First-principles data

Within r²SCAN, an O atom (bonded to 3 Ga at 1.80 to 2.06 Å) in amorphous In-Ga-Zn-O (In:Ga:Zn = 1:4:1) (sample 7, generated by quenching, no defect introduced) (remark: such values missed their lab check; a learned potential made the glass) is found to have a ¹⁷O quadrupole coupling constant (C_Q) of 5.09 MHz and an asymmetry parameter of the nuclear quadrupole interaction of 0.66.
Within r²SCAN, the Ti-P pair (Ti on Mo's site and P on Mo's site) in Mo (Im-3m) (108-site supercell, 5.22 Å apart, on lattice sites 5.23 Å apart, sharing no host neighbours) is found to have a d_min(P-Mo) of 2.72 Å and a distance of the phosphorus atom from its nominal lattice position of 0.01 Å.
Within HSE06 on r²SCAN geometries, a Ga atom (bonded to 5 O at 1.91 to 2.03 Å) in amorphous indium gallium oxide with an atomic In:Ga ratio of 1:2 (sample 4, generated by quenching, no defect introduced) (remark: such values missed their lab check; a learned potential made the glass) is found to have a ⁷¹Ga NMR quadrupolar coupling parameter C_Q of -14.0 MHz.
Within TASK, interstitial hydrogen near the interface between GeO2 and Ge(001) (on the a-GeO2 side, 0.3 Å from interface 2, bonds: 1 O at charge +1, 1 Ge at charge -1) (remark: one site in one model; its rebonding leaves an atom further out short of a bond; the same calculation in HSE06 missed its lab check) is found to have a U_eff = E(q+1) + E(q−1) − 2E(q) at q = 0 of -0.91 eV.
Within r²SCAN+rVV10, the band of the Si-H stretch of SiH bonded to three Si (the 3rd highest in wavenumber of 3 such; one mode per cell) at the reacting site after the step Si-H* + Ir(acac)3 → Si-Ir(acac)2* + Hacac on H-saturated Si(100)-2×1 (two H per dimer, one on each Si) (1.2 nm² per periodic cell) (remark: not checked against measurements; the product may have lower forms) is found to have an IR intensity per cell with the field normal to the surface of 12 km/mol.
Sulfur on the oxygen site (S_O) in HZO (HfZrO4) (Pc) (O position, neighbour shell 1 Hf + 2 Zr averaging 2.11 Å, spin moment 0 μB at q = 0, 1 μB at q = -1, metastable at q = 0) was studied in DD-r²SCAN (remark: the host also self-traps holes; such values missed their lab check), where its full width at half maximum of the emission band at 0 K for hole capture at charge -1 equals 0.54 eV.
Within r²SCAN+rVV10, the etch step O3(g) → O (on 1 S) + O2 (near the surface, with no covalent bond to it) (O3 breaking its O-O bond) on WS2 (monolayer) (1.39 nm² slab cell) is found to have a r‡(O-O), bond cleaved in the reaction of 1.59 Å and a ν_imag of the transition state (lower bound) of 517 cm⁻¹.
Within r²SCAN, an O atom (bonded to 3 Ga; 3.16 Å from the defect) at interstitial H (charge +1; as a hydroxyl; nearest metals Ga at 2.3 Å, Ga at 2.4 Å, Ga at 2.7 Å, Ga at 2.7 Å and Ga at 3.0 Å) in amorphous Ga2O3 (remark: not checked against measurements; a learned potential made the glass; without the cell's charged background, about 0.2 eV higher per unit of positive charge; with the core hole its sign may differ) is found to have an initial-state O 1s core-level binding energy shift relative to the O average in the defect-free film of 0.04 eV and an O 1s binding energy shift in the initial-state approximation, relative to the same atom without the defect of 0.29 eV.
gaseous LaEt3 (name: triethyllanthanum) was studied in binary-encounter-Bethe (BEB) theory on G0W0 levels//ωB97X-D3(BJ) (remark: not checked against measurements), where its maximum total electron ionization cross section σ_max equals 26.7 Å² and its incident electron energy at maximum ionization cross section equals 66 eV.
The phosphorus–titanium complex (P_Si–Ti_Hf) in zircon-type hafnium silicate (charge -3, spin 1, about C1 symmetry, nucleus: Ti with 7 O at 2.10 to 2.44 Å, part of the defect and with the most spin) was studied in DD-PBE0 on HSE06 geometries (remark: not checked against measurements), where its nuclear quadrupole coupling constant C_Q of ⁴⁷Ti equals 46.8 MHz.
the aqueous equilibrium [TeO(OH)2(H2O)] + H3PO4 ⇌ [Te(H2PO4)(OH)3] + H2O (ligand, in any protonation state: phosphate) was studied in ωB97M-V/C-PCM//B3LYP-D4 with no outer waters (remark: not checked against measurements, and ωB97M-V/SMD's mean absolute error on binding constants is 9.3 log units), where its log10 equilibrium constant (25 °C) equals 2.5.
The reaction O-H* + SnMe4 → O-SnMe3* + CH4 (first ligand exchange) on α-cristobalite SiO2(101) slab with 4.9 single Si–OH groups per square nanometer of surface (A_cell = 1.63 nm²) was studied in r²SCAN+rVV10 (remark: this method missed its lab check on barriers), where its activation energy E_a measured from the adsorbed state equals 1.12 eV, its transition-state energy relative to the separated reactants equals 0.61 eV, its backward activation energy from the adsorbed product complex equals 2.08 eV and its largest energy rise from any state to any later state along the reaction coordinate, including product desorption equals 1.12 eV.